Simulation summary

LAK on r²SCAN geometries predicts that a metal with a share of the trapped electrons at interstitial H (charge -1; with two electrons trapped on metals) in amorphous 3:1:1 indium-gallium-zinc oxide (remark: such values missed their lab check, which had only other elements; a learned potential made the glass; most sites may ionize in a larger cell; some sites aren't minima in HSE06; most sites include a lasting rearrangement of the glass; most sites are probably less stable than at charge +1) has a site-averaged magnitude of C_Q for ¹¹⁵In coordinated to 5 O (9 sites) of 191 MHz.

harmonic transition-state theory on r²SCAN+rVV10//rev-vdW-DF2 gives the reaction Al(CH3)2Cl* → Al(CH3)2* + Cl* on Al-terminated RuAl(100) precovered with 1.9 PF3 per nm² (1.07 nm² cell) (remark: the same calculation in rev-vdW-DF2 missed its lab check on clean surfaces' barriers; an adsorbed state may be short-lived; may be too fast, as any rise to the separated fragments isn't counted) a log₁₀ of the forward rate constant k_f (s⁻¹) at 200 °C of 7.6, a log₁₀ of the forward rate constant k_f (s⁻¹) at 300 °C of 8.5 and a log₁₀ of the forward rate constant k_f (s⁻¹) at 400 °C of 9.2.

HSE06 gives interstitial oxygen in low-density amorphous InGaZnO4 (5.53 g/cm³) (averaged across sites) (remark: a learned potential made the glass; not checked against measurements; it may sooner change its charge at most sites; a lower hop is often missed) a lowest single-hop barrier (charge 0, the O-O bond passes to another pair of O) of 1.55 eV.

r²SCAN+rVV10 gives the reaction Zn(hfac)* + F* + Hhfac(g) → Zn(hfac)2* + HF(g) at a top Zn atom (originally bonded to 5 F) on ZnF2(101) surface (surface unit cell of 1.32 nm²) (remark: not checked against measurements; a state may be metastable) an energy change on ligand uptake of -0.36 eV.

PBE0-D3(BJ)//ωB97X-D3(BJ) gives the insertion WO2Cl2(g) + GeH2(g) → WO2(GeH2Cl)Cl(g) (remark: the same calculation in ωB97M-V missed its lab check on activation energies) a H(TS) − ΣH(isolated starting reactants) at 298 K for step 2 of 2 on the singlet path of -136.7 kJ mol⁻¹.

ωB97M-V/C-PCM//B3LYP-D4 predicts that the aqueous oxidation of the Si-H bond of Si(SiH3)3-H (a cluster model of silicon) by H2O2 (6 further explicit waters, etchant at 1 mol/L, one-step oxidation) (remark: this method missed its lab check; the change with temperature is unreliable) has a log10 of the per-bond transition state theory rate in s⁻¹ at 80 °C in 1 M etchant of -11.1.

optB88-vdW//rev-vdW-DF2 gives cyclo[CCHCH2CHCHCHCHCH]_ads → cyclo[CCCH2CHCHCHCHCH]_ads + H_ads at the rhodium (100) surface (remark: the same calculation in rev-vdW-DF2 missed its lab check) a transition-state energy relative to the adsorbed reactant of 0.53 eV.

a mean-field microkinetic model on optB88-vdW//rev-vdW-DF2 (worse than guessing on published processes) predicts that thermal ALD of Ir on Ir(211) using Ir(CH2CHCH2)3 and H2O (doses: 10 Pa for 2 s then 100 Pa for 10 s, with 5 s purges) (remark: this model missed its lab check; every site acts as a step edge in the model; the precursor already loosens a ligand as it lands; the model has no sink for the precursor's carbon, so any that stays limits growth; no growth of Ir, with solid C favoured; that may be false, as this functional puts deposition too far uphill; not yet steady; a gap in growth may be false, as a full layer can jam in the model) has a net Ir atom uptake per ALD cycle at 100 °C of 0.010 atoms/nm².

r²SCAN+rVV10 predicts that tetragonal (P42/nmc) HfO2 co-doped with 6.25 at.% Sr and 12.5 at.% Nb (cation basis) (0 GPa, Hf26Nb4Sr2O64 quasirandom supercell, single configuration) (remark: the tetragonal cell is distorted, and is tetragonal only on average) has an effective coordination number of oxygen of 3.0 and a d_mean(O), bond length of 2.102 Å.

PBEsol on HSE06 geometries predicts that a Cr dopant on a La site (Cr_La) in hexagonal lanthanum(III) oxide [P-3m1] (charge +1, spin 1, about C3v symmetry, nucleus: Cr with 4 O at 1.77 to 1.82 Å, part of the defect and with the most spin) has a site spin magnetisation (Voronoi-cell integration) of 1.766 electrons.

transition-state theory on rev-vdW-DF2//r²SCAN+rVV10 predicts that the reaction Ga(CH3)3(g) + H* → Ga(CH3)2* + CH4(g) (exchange with a surface group; the molecule's C atom bonds to the surface group's H atom, and the rest of the molecule stays on the surface) at a surface N atom on H-covered InN(000-1) (H on three top atoms in four, 1.30 nm² cell) (remark: not checked against measurements) has a log10 r (r in s⁻¹ per free site), from the gas phase at 1 Torr and 400 °C of 0.8, a log10 r (r in s⁻¹ per free site), from the gas phase at 1 Torr and 550 °C of 0.6, a log10 r (r in s⁻¹ per free site), from the gas phase at 1 Torr and 700 °C of 0.6, a log10 k_ads→TS (k in s⁻¹) at 400 °C of 3.7, a log10 k_ads→TS (k in s⁻¹) at 550 °C of 5.5 and a log10 k_ads→TS (k in s⁻¹) at 700 °C of 6.8.

HSE06 predicts that F on O's site next to a vacancy of In in bixbyite In2O3 [Ia-3] (on the In site with 6 O neighbours at a mean 2.19 Å, net spin 1 μB at charge -1 and 0 μB at charge -2) (remark: one charge is never the lowest (negative U)) has a transition level ε(−/2−) measured from the VBM of 1.64 eV and a transition level ε(−/2−) measured down from the CBM of 0.97 eV.

r2SCAN gives Mg_i migration in hafnium mononitride [Fm-3m] (remark: not checked against measurements) a migration barrier in all three dimensions of 1.81 eV and a solution energy at the highest saddle point, relative to bulk Mg of 11.55 eV.

r2SCAN gives an O atom (bonded to 2 In and 2 Zn; to 1 In and 3 Zn without the defect; 2.80 Å from the defect) at interstitial H (charge -1; as H on metal; nearest metals Zn at 1.7 Å, Zn at 1.7 Å, Zn at 2.6 Å, Zn at 2.7 Å and Zn at 3.0 Å) in amorphous In-Ga-Zn oxide (In:Ga:Zn = 2:1:3) (remark: not checked against measurements; a learned potential made the glass; usually not the lowest form at this charge; includes a lasting rearrangement of the glass; without the cell's charged background, about 0.2 eV higher per unit of positive charge; with the core hole its sign may differ) an initial-state ΔBE(O 1s) vs. the O mean in the defect-free film of -0.81 eV and an initial-state contribution to the O 1s binding energy shift, referenced to the same atom with no defect present of -0.05 eV.

PBEsol on r²SCAN geometries predicts that Ir migration by the interstitial mechanism in WC [P-6m2] (remark: not checked against measurements) has a migration energy in the (001) plane of 0.52 eV, an E_m (3D), upper bound of 3.72 eV and a solution energy at the highest saddle point, relative to bulk Ir of 12.27 eV.

r2SCAN gives Na on Ga's site in wurtzite GaN [P63mc] (charge +1, C3v symmetry, local vibrational mode: the 2nd highest of 3, mostly of atoms other than the defect's Na, in a phonon gap) (remark: its lab check passed, but had no case like this; the ground state's spin is unsure) a harmonic vibrational frequency of 466 cm-1.